TiI4 adsorbed on bare NiAl(110), coverage 1.08 per nm², intact
functional: rev-vdW-DF2
remark: at best metastable, as a reacted form is lower in r2SCAN+rVV10
shortest interfacial Ti-Ni bond, adsorbate Ti to substrate Ni: 2.29 angstrom

TiCl4(ads) on clean Ni(111), coverage 1.20 per nm², intact
functional: rev-vdW-DF2
remark: at best metastable, as a reacted form is lower in r2SCAN+rVV10
shortest interfacial Ti-Ni bond, adsorbate Ti to substrate Ni: 2.11 angstrom